| crystal | space group | case | theory | remark | isotropic hyperfine parameter a for ¹⁷O [MHz] | ¹⁷O anisotropic hfi parameter (A∥ − a)/2 [MHz] | spin-up minus spin-down electron count in the atom's Voronoi cell [electrons] |
|---|---|---|---|---|---|---|---|
| monoclinic hafnium oxide | P2_1/c | Y–Sc complex (Y_Hf–Sc_Hf), charge -1, spin 1/2, about C1 symmetry, nucleus: O with 3 Hf at 2.04 to 2.18 Å, 2.7 Å from the atom with the most spin | DD-PBE0 on HSE06 geometries | this charge is never the stable one | -9.95 | -9.36 | 0.053 |